Simulation summary

When cubic RuPdGa2(110) surface [Fm-3m, no. 225] (6.4 Å thick film) is calculated with r2SCAN meta-GGA, the mean nearest-neighbour distance is 2.573 angstrom, the vertical distance between the film's topmost and bottommost nuclei is 4.466 angstrom and the shortest interatomic distance d_min is 2.520 angstrom.

We ran r2SCAN+rVV10 on manganese substituting for germanium (Mn_{Ge}) in hexagonal dinickel germanide (Ni2Ge) [P6_3/mmc, no. 194] (site fraction 1/12) (remark: doubtful: it includes the strain energy of another functional's geometry) and found that its energy of substitution is 0.39 eV.

We ran r2SCAN+D3(BJ)-ATM on orthorhombic ordered K0.6Na0.4I(010) surface [Immm, no. 71] (10.3 Å thick film) and found that its E_vac − E_VBM is 5.95 eV.

We ran optB86b-vdW on cadmium substituting for antimony (Cd_{Sb}) (site 2 of 2) in hexagonal CaSb [P-62m, no. 189] (site fraction 1/18) and found that its computed occupied-unoccupied gap is 0.000 eV.

We ran HSE06 hybrid DFT on cadmium substituting for mercury (Cd_{Hg}) in tetragonal AgCuHgGeSe4 [I-4, no. 82] (site fraction 1/4) and found that its computed largest gap near EF is 0.490 eV and its computed occupied-unoccupied gap is 0.490 eV.

We ran GGA-PBEsol on tellurium substituting for selenium (Te_{Se}) (site 4 of 4) in monoclinic BaGe3Se4 [Pm, no. 6] (site fraction 1/16) (remark: doubtful: the cells may differ in a second way, such as a distortion that only some of them made, so their differences needn't come from the stated change) and found that its doped-site bond distance d_avg, averaged over the 3 nearest neighbours is 2.811 angstrom and its lattice volume change on a per-atom basis is 2.091 %.

When cubic Fr2NaFeCl6(110) surface [Fm-3m, no. 225] (7.3 Å thick film) is calculated with GGA-PBEsol, the E_vac − E_VBM is 6.01 eV.

We ran r2SCAN meta-GGA on a neutral oxygen monovacancy (V_{O}) in cubic ordered Mg0.75Zn0.25O [P-43m, no. 215] (calculated in a cell of 32 atoms) and found that its computed largest gap near EF is 2.635 eV and its computed occupied-unoccupied gap is 2.635 eV.